Computed values

PET-MAD-S 1.6 (machine-learned potential) predicts that orthorhombic B7N8Sb in #38 (remark: doubtful: it includes the strain energy of another functional's geometry) has a formation energy of -0.73 eV/atom.